DFT results

Ir2GaSb in P-6m2 by GGA-PBE → cell volume per atom 18 Å³ per atom